At the r²SCAN+rVV10 with HSE06 band edges level, the PtSn2(110)/boron carbide (010) interface (remark: this method failed a lab check: a barrier's change between two metals on one substrate) shows an n-type Schottky barrier of 2.07 eV and a p-type Schottky barrier of 1.71 eV.
At the r²SCAN+rVV10 with HSE06 band edges level, the hafnium dodecaboride (100)/silver pertechnetate (001) interface (remark: this method failed a lab check: a barrier's change between two metals on one substrate) shows an n-type Schottky barrier of 0.247 eV and a p-type Schottky barrier of 2.27 eV.
When Pt on C (diamond) is measured, the Schottky barrier for holes is 2 eV (film, boron-doped, oxidised surface). According to r²SCAN+rVV10 with HSE06 band edges, the platinum(111)/cubic carbon(110) interface, coincidence cell 3 (remark: this method failed a lab check: a barrier's change between two metals on one substrate) has an n-type Schottky barrier of 4.02 eV and a p-type Schottky barrier of 1.29 eV.
At the r²SCAN+rVV10 with HSE06 band edges level, the silver(111)/1L tin disulfide contact (remark: this method failed a lab check: a barrier's change between two contacts, against spectra) shows an n-type Schottky barrier of 0.138 eV and a p-type Schottky barrier of 2.33 eV.
According to r²SCAN+rVV10 with HSE06 band edges, the PdBi2/1L WSi2N4 contact (remark: this method failed a lab check: a barrier's change between two contacts, against spectra) has an n-type Schottky barrier of 0.720 eV and a p-type Schottky barrier of 1.97 eV.
According to r²SCAN+rVV10 with HSE06 band edges, the CuAl(001)/copper aluminum ditelluride (001) interface (remark: this method failed a lab check: a barrier's change between two metals on one substrate) has an n-type Schottky barrier of 1.72 eV and a p-type Schottky barrier of 0.394 eV.
According to r²SCAN+rVV10 with HSE06 band edges, the tantalum carbide (100)/NaHoS2(10-11) interface (remark: this method failed a lab check: a barrier's change between two metals on one substrate; 4f levels left out) has an n-type Schottky barrier of 0.645 eV and a p-type Schottky barrier of 2.47 eV.
According to r²SCAN+rVV10 with HSE06 band edges, the aluminum(100)/Ba2ZnO3(001) interface (remark: this method failed a lab check: a barrier's change between two metals on one substrate) has an n-type Schottky barrier of 0.955 eV and a p-type Schottky barrier of 3.51 eV.
According to r²SCAN+rVV10 with HSE06 band edges, Zn(0001) on HfO2(210) (polar orthorhombic hafnia structure) has an n-type Schottky barrier of 2.39 eV.
At the r²SCAN+rVV10 with HSE06 band edges level, the gold(111)/barium orthotitanate (10-1) interface (remark: this method failed a lab check: a barrier's change between two metals on one substrate) shows an n-type Schottky barrier of 3.13 eV and a p-type Schottky barrier of 2.64 eV.
At the r²SCAN+rVV10 with HSE06 band edges level, the triiron silicide (100)/sodium yttrium sulfide (10-14) interface (remark: this method failed a lab check: a barrier's change between two metals on one substrate) shows an n-type Schottky barrier of 0.713 eV and a p-type Schottky barrier of 2.47 eV.
According to r²SCAN+rVV10 with HSE06 band edges, Pnma IrSi(010) on P3221 SiO2(10-10), fit 2 (remark: this method failed a lab check: a barrier's change between two metals on one substrate) has an n-type Schottky barrier of 3.70 eV and a p-type Schottky barrier of 4.16 eV.
At the r²SCAN+rVV10 with HSE06 band edges level, monolayer PdS2 on 1T-TaS2 (remark: this method failed a lab check: a barrier's change between two contacts, against spectra) shows an n-type Schottky barrier of 1.16 eV and a p-type Schottky barrier of 1.08 eV.
At the r²SCAN+rVV10 with HSE06 band edges level, the copper(100)/calcium hydride bromide (001) interface (remark: this method failed a lab check: a barrier's change between two metals on one substrate) shows an n-type Schottky barrier of 1.43 eV and a p-type Schottky barrier of 3.73 eV.
According to r²SCAN+rVV10 with HSE06 band edges, the molybdenum monocarbide (10-10)/gallium antimonide (100) interface (remark: this method failed a lab check: a barrier's change between two metals on one substrate) has an n-type Schottky barrier of 0.571 eV and a p-type Schottky barrier of 0.0432 eV.
According to r²SCAN with HSE06 band edges, an indium/boron arsenide (001) stack (remark: this method failed a lab check: a barrier's change between two contacts on one III–V crystal; this method failed a lab check: a barrier's change between two nitrides or other such compounds on Si or Ge) has an n-type Schottky barrier of 1.31 eV and a p-type Schottky barrier of 0.449 eV.
At the r²SCAN+rVV10 with HSE06 band edges level, the niobium diselenide/1L tin disulfide contact (remark: this method failed a lab check: a barrier's change between two contacts, against spectra) shows an n-type Schottky barrier of 0.763 eV and a p-type Schottky barrier of 1.70 eV.
According to r²SCAN+rVV10 with HSE06 band edges, the platinum(111)/indium tantalate (110) interface (remark: this method failed a lab check: a barrier's change between two metals on one substrate) has an n-type Schottky barrier of 2.45 eV and a p-type Schottky barrier of 2.91 eV.
At the r²SCAN+rVV10 with HSE06 band edges level, Pm-3m FeCo(110) on P63/mmc AgAlO2(10-10) (remark: this method failed a lab check: a barrier's change between two metals on one substrate) shows an n-type Schottky barrier of 1.23 eV and a p-type Schottky barrier of 1.65 eV.
According to r²SCAN+rVV10 with HSE06 band edges, the chromium(110)/1L tin selenide contact (remark: the sheet didn't stay whole; this method failed a lab check: a barrier's change between two contacts, against spectra) has an n-type Schottky barrier of 0.977 eV and a p-type Schottky barrier of 0.569 eV.
According to r²SCAN+rVV10 with HSE06 band edges, Fm-3m Ni(110) on Pm-3m CsCl(110) (remark: this method failed a lab check: a barrier's change between two metals on one substrate) has an n-type Schottky barrier of 1.83 eV and a p-type Schottky barrier of 4.76 eV.
According to r²SCAN+rVV10 with HSE06 band edges, the Ir3Si(101)/gadolinium aluminate (110) interface (remark: this method failed a lab check: a barrier's change between two metals on one substrate; 4f levels left out) has an n-type Schottky barrier of 3.33 eV and a p-type Schottky barrier of 3.51 eV.
At the r²SCAN+rVV10 with HSE06 band edges level, the nickel disilicide (110)/1L platinum ditelluride contact (remark: this method failed a lab check: a barrier's change between two contacts, against spectra) shows an n-type Schottky barrier of 0.817 eV and a p-type Schottky barrier of -0.166 eV.
At the r²SCAN with hybrid band edges level, the amorphous Sc0.6Ti0.4O1.24N0.31/4H-SiC heterojunction (remark: a learned potential made the glass; this method failed a lab check: barrier for electrons) shows an electron injection barrier of -0.369 eV.